Calculated properties

VCr₂Pt₈ [Immm], (001) surface plane, 17.3 Å thick film by r²SCAN+rVV10 -> work function Φ 5.02 eV
TaSn₂S₂Se₄ [P3m1], Cl dopant on a S site (next to 3 Ta), 1 out of 8 by r²SCAN+D3(BJ) (remark: doubtful: the average over energy may be far from the value at the Fermi level itself, and can even change the other way) -> N(E) within ~0.4 eV of EF 0.197 states/eV per atom
SnPtS₂Se₂, neutral antisite S on the Se sublattice (next to 1 Pt and 2 Sn) in a sheet, calculated in a cell of 36 atoms by PBEsol (remark: doubtful) -> electron affinity 4.56 eV
TiRuAgAl [I4̄m2], (100) surface plane, 5.6 Å thick film by r2SCAN -> specific surface energy 1.90 J/m2
Ca5Y3S8 [R-3m], neutral N interstitial, 32-atom cell by r²SCAN+SOC -> N(E) within ~0.4 eV of EF 0.182 states/eV per atom
ZrSn₃S₈ [P3m1] by rVV10 -> formation energy from the elements -0.80 eV atom⁻¹
Y₃Zn₂Ga₄ [C2/m] by r²SCAN+rVV10 -> N(E) within ~0.4 eV of EF 0.441 states/eV per atom
EuRu2P2 [I4/mmm], neutral P-on-Ru antisite, 25-atom cell by vdW-DF2 -> N(E) within ~0.4 eV of EF 1.200 states/eV per atom, spin polarization P close to the Fermi level 66.02 %, total magnetization of the cell 33.87 μ_B, maximum atom-resolved spin moment 6.465 μ_B
wurtzite CdTe [P63mc], Cu substituting for Cd, 1 in 18 by PET-OMat-S (machine-learned potential) -> substitution energy 0.93 eV
La₂AsTe [R3m], I dopant on a Te site, 1 out of 13 by HSE06 -> N(E) within ~0.4 eV of EF 0.446 states/eV per atom
Hf₆C₅ [R3̄m] by r2SCAN -> a 3.582 Å, c 42.94 Å
Ca₆NbO₈ [Fm3̄m], neutral native O interstitial, 30-atom supercell, elemental reference states by PBEsol -> formation enthalpy -2.45 eV
Pt2Te3 [R-3m], Sb substituting for Pt (next to 3 Pt and 3 Te), 1 in 16 by rVV10 -> substitution energy 1.19 eV
M-type LuTaO₄, Cr dopant on a Lu site, 1 out of 4 by r2SCAN -> computed largest gap near EF 2.579 eV, computed energy gap between occupied and unoccupied states 2.579 eV
Zn₇S₆Se [R3m] by HSE06 -> computed largest gap near EF 2.688 eV, computed energy gap between occupied and unoccupied states 2.688 eV
SrPtAl₆ [P4/mmm], neutral antisite Pt on the Al sublattice (5-fold site), 32-atom supercell, elemental reference states by r²SCAN+SOC (remark: doubtful: it includes the strain energy of another functional's geometry) -> formation enthalpy -2.26 eV